Computed values

Ni2PtCoSi4 [I4mm] (ordering with I4mm symmetry, 20% of pairs unlike) was studied in HISS (remark: doubtful: it includes the strain energy of another functional's geometry), where its energy relative to the I4mm order with 100% unlike pairs equals 3.041 meV/atom.